Simulation summary

Within HISS, a dangling bond on a Si atom with two Si-Ge bonds and one Si-O bond near the interface of a HfO₂/SiO₂ gate stack on Si₀.₇₅Ge₀.₂₅(001) pseudomorphically strained to Si (0.4 Å into the Si0.75Ge0.25 from interface 4, the lower (001) face of Si0.75Ge0.25 against SiO2, total charge 0, reaction: Si-H + NH3 → Si-NH2 + H2) (remark: one path at one site in one model; the molecule starts bonded to another atom; not checked against measurements) is found to have an E_rel of the initial state (ref. charge-neutral passivated site alone and free NH₃) of -1.43 eV.